Simulation summary

Calculations on Na4SSe (Amm2) (on the lattice of Ag4SSe) with PW91 yield a hole mass (harmonic mean over directions) of 0.621 m_e.
With DFT-PBEsol, we obtain for Ga2BP3 (Imm2) (at 5 GPa) a hole mass (harmonic mean over directions) of 0.248 m_e.
With DFT (LDA), we obtain for SnHf3O8 (P3m1) (under biaxial strain of +0.8% in the (0001) plane) a hole mass (harmonic mean over directions) of 1.701 m_e, an energy relative to the unstrained cell of 0.893 meV/atom and a mean in-plane stress, positive in tension of 0.694 GPa.
With DFT-PBEsol, we obtain for Hf3Si3N8 (R3) (+1.12% shear strain between [0001] and [1-100]) a hole mass (harmonic mean over directions) of 1.525 m_e, an energy relative to the unstrained cell of 0.322 meV/atom and a shear stress of 0.803 GPa.
With r2SCAN+rVV10, we obtain for CaCdSi2O6 (C2/c) a hole mass (harmonic mean over directions) of 2.207 m_e.
With DFT-r2SCAN, we obtain for ZrTiO4 (Pmmm) (-1% uniaxial strain along [001]) a hole mass (harmonic mean over directions) of 2.125 m_e, an energy relative to the unstrained cell of 1.573 meV/atom and a uniaxial stress, positive in tension of -3.984 GPa.
With DFT-PBEsol, we obtain for ZrSiO4 (Cmmm) a hole mass (harmonic mean over directions) of 1.704 m_e.
With RPBE, we obtain for Li2MnF6 (P42/mnm) (-2.4% equibiaxial strain in (001), other strain components zero) a hole mass (harmonic mean over directions) of 5.990 m_e and a largest spin moment on one atom of 2.636 μB.
With DFT (LDA), we obtain for NaSbTe2 (R-3m) (remark: doubtful) a hole mass (harmonic mean over directions) of 0.468 m_e.
Calculations on BrF3 (Cmc21) (+1% uniaxial strain parallel to [001]) with r2SCAN+D3(BJ) yield a hole mass (harmonic mean over directions) of 1.823 m_e, an energy relative to the unstrained cell of 0.072 meV/atom and a uniaxial stress, positive in tension of 0.249 GPa.
Calculations on GaSc2H9 (P-3m1) with DFT-PBE yield a hole mass (harmonic mean over directions) of 0.697 m_e.
With DFT-PBEsol, we obtain for In5AlP6 (P-4m2) a hole mass (harmonic mean over directions) of 0.166 m_e, a shear modulus (Hill average) of 34.10 GPa, a Young's modulus (Hill average) of 87.97 GPa, an elastic constant C11 of 123.2 GPa and an elastic constant C12 of 32.11 GPa.
With DFT-r2SCAN, we obtain for SiO2 (Fddd) (under biaxial strain of +1% in the (001) plane) a hole mass (harmonic mean over directions) of 2.379 m_e.
Calculations on NaLiS2 (P3m1) with PBE+D3(BJ) yield a hole mass (harmonic mean over directions) of 1.458 m_e.
Calculations on Cs2AlGaS4 (C2) with DFT-r2SCAN yield a hole mass (harmonic mean over directions) of 2.080 m_e.
Calculations on 14H-SiC (under biaxial strain of +3% in the (10-10) plane) with DFT-PBEsol yield a hole mass (harmonic mean over directions) of 0.650 m_e and a mean in-plane stress, positive in tension of 14.82 GPa. In the lab, unstrained SiC (6H, P63mc) shows a hole mass of 1 m_e.
With DFT-PBEsol, we obtain for La2PbSnO6 (R-3) a hole mass (harmonic mean over directions) of 1.737 m_e, a shear modulus (Hill average) of 41.17 GPa, a Young's modulus (Hill average) of 107.7 GPa, an elastic constant C11 of 199.9 GPa and an elastic constant C12 of 104.9 GPa.
With TPSS, we obtain for Pb2TiSnO6 (P4mm) a hole mass (harmonic mean over directions) of 0.647 m_e.
With AM05, we obtain for Ga2AlAs3 (Imm2) (under biaxial strain of +4.5% in the (001) plane) (remark: doubtful: the gap is so narrow that the bands may be inverted) a hole mass (harmonic mean over directions) of 0.060 m_e.
Calculations on ZnGaAlO4 (R3m) (shear strain of +1.12% between the [11-20] and [1-100] directions) with DFT (LDA) (remark: doubtful) yield a hole mass (harmonic mean over directions) of 1.283 m_e.
With LAK, we obtain for tetragonal LaOCl (P4/nmm) (+4.5% biaxial strain in the (100) plane) (remark: doubtful) a hole mass (harmonic mean over directions) of 1.419 m_e.
Calculations on ScB6N7 (Fmm2) (same cell size and shape as AlB6N7) with PBE+D3(BJ) yield a hole mass (harmonic mean over directions) of 1.345 m_e.
With DFT-PBE, we obtain for SrCaPt3O8 (R3m) (-2.4% uniaxial strain parallel to [11-20]) a hole mass (harmonic mean over directions) of 2.721 m_e, an energy relative to the unstrained cell of 3.958 meV/atom and a uniaxial stress, positive in tension of -3.598 GPa.
Calculations on ScInGa2O6 (Cm) (under biaxial strain of +1% in the (001) plane) with DFT-PBEsol (remark: doubtful) yield a hole mass (harmonic mean over directions) of 4.787 m_e.